Computed values

compound	space group	system	method	remark	result
NiSb2	Fm-3m, No. 225	in the PtSb2 lattice	optB88-vdW	-	net magnetization 0.00 μB/atom
As2Ba2Mg2O	I4/mmm, No. 139	-	DFT-PBEsol	without LO-TO splitting	highest-frequency Γ mode without LO–TO splitting 381 1/cm